| Crystal | Case | Theory | Remark | Result |
|---|---|---|---|---|
| a free-standing (112) film of 8 cation layers cut from tetragonal (P42/nmc) ZrO2 | indexed on a 3.6 × 3.6 × 5.2 Å cell, with 2 × (O replaced by 2 F) on each face per 37 Å² cell | one-shot HSE06 on r2SCAN+rVV10 orbitals and geometries | not checked against measurements; the k-mesh can miss a band edge | ionisation energy I (mean of top and bottom faces) 10.25 eV; electron affinity averaged over both surfaces 4.21 eV; calculated band gap (counting any surface states) 6.0 eV |
| slab model of the monoclinic HfO2 (001) surface (P21/c, free-standing, 4 cation layers) | in-plane lattice relaxed, with areas as cut, bare | one-shot HSE06 on r2SCAN+rVV10 orbitals and geometries | not checked against measurements; the film left that phase as it relaxed, and what it became depends on the search; the k-mesh can miss a band edge | ionisation energy I (mean of top and bottom faces) 9.31 eV; electron affinity averaged over both surfaces 2.82 eV; calculated band gap (counting any surface states) 6.5 eV |
| a free-standing (011) film of 8 cation layers cut from polar orthorhombic (Pca21) Hf0.5Zr0.5O2 | polar axis c, Hf and Zr in alternate planes, with 1 × (F⁻ added on the positive face and H⁺ added on the negative face) per 37 Å² cell | one-shot HSE06 on r2SCAN+rVV10 orbitals and geometries | not checked against measurements; sensitive to the arrangement of H; the k-mesh can miss a band edge | ionization energy at the positive polar face 9.03 eV; ionization potential of the negatively polarized surface 6.55 eV; electron affinity χ of the positively poled surface 3.85 eV; χ (P⁻ surface) 1.37 eV; calculated band gap (counting any surface states) 5.2 eV |
| free-standing TiO2 in the rutile structure (P42/mnm, (110) slab, thickness = 4 cation layers) | 2×1 cell, with 2 × (O added as a peroxide) on each face per 38 Å² cell | r2SCAN+rVV10 | the same calculation in HSE06 missed its lab check; the k-mesh can miss a band edge | ionisation energy from the bulk band edge (mean of both faces) 7.74 eV |